Calculated properties

Crystal; Symmetry; System; Method; Result
cubic Y2O3; Ia-3; Al on Y's site next to a vacancy of O, charge +2, on the Y site with 6 O at 2.25 to 2.33 Å; r2SCAN; "Y Bader charge (one atom, 4.1 Å from the defect center) 2.19 e; Y Bader charge (one atom, 4.4 Å from the defect center) 2.21 e"
hexagonal La2O3; P-3m1; Y on La's site next to Zr on La's site, charge -1, atom: Y with 6 O at 2.21 to 2.45 Å, part of the defect; r2SCAN; net Bader charge on Y in the ground state 2.19 e